Calculated properties

formula, case, theory, remark, result
a-GaZnO (Ga:Zn = 1:2), "Zn atom (bonded to 4 O; to 5 O without the defect; 2.87 Å from the defect) at interstitial H (charge -1; as H on metal; nearest metals Zn at 1.6 Å, Zn at 1.7 Å, Zn at 2.9 Å, Zn at 3.1 Å and Ga at 3.2 Å)", r²SCAN, such values missed their lab check; a learned potential made the glass; usually not the lowest form at this charge, ⁶⁷Zn quadrupole coupling constant (C_Q) 9.5 MHz; asymmetry η_Q of the quadrupole coupling tensor 0.86
a-GaZnO (Ga:Zn = 1:5), "Zn atom (bonded to 4 O; 3.91 Å from the defect) at an O vacancy (charge +2; the missing O was bonded to 4 Zn; nearest metals Zn at 2.1 Å, Zn at 2.6 Å, Zn at 2.7 Å, Zn at 2.8 Å and Zn at 3.4 Å)", LAK on r2SCAN geometries, such values missed their lab check; a learned potential made the glass, ⁶⁷Zn quadrupole coupling constant (C_Q) -8.0 MHz
a-InZnO (In:Zn = 1:5), "Zn atom (bonded to 4 O; 3.37 Å from the defect) at an O vacancy (charge 0; the missing O was bonded to 1 In and 3 Zn; nearest metals Zn at 1.7 Å, Zn at 1.9 Å, Zn at 2.0 Å, In at 2.6 Å and Zn at 3.1 Å)", HSE06 on r2SCAN geometries, such values missed their lab check; a learned potential made the glass; it may ionize in a larger cell, ⁶⁷Zn quadrupole coupling constant (C_Q) -7.7 MHz
a-InZnO (In:Zn = 1:2), "Zn atom (bonded to 4 O; 3.49 Å from the defect) at interstitial H (charge -1; as H on metal; nearest metals Zn at 1.7 Å, Zn at 1.7 Å, Zn at 2.6 Å, Zn at 2.7 Å and Zn at 2.9 Å)", HSE06 on r2SCAN geometries, such values missed their lab check; a learned potential made the glass; usually not the lowest form at this charge; includes a lasting rearrangement of the glass, ⁶⁷Zn quadrupole coupling constant (C_Q) 21.7 MHz
a-GaZnO (Ga:Zn = 2:1), "Zn atom (bonded to 4 O; 3.92 Å from the defect) at interstitial H (charge -1; as a hydroxyl; nearest metals Zn at 2.3 Å, Ga at 2.5 Å, Ga at 3.1 Å, Zn at 3.4 Å and Ga at 3.4 Å)", LAK on r2SCAN geometries, such values missed their lab check; a learned potential made the glass; metals trap two of the electrons, ⁶⁷Zn quadrupole coupling constant (C_Q) 11.9 MHz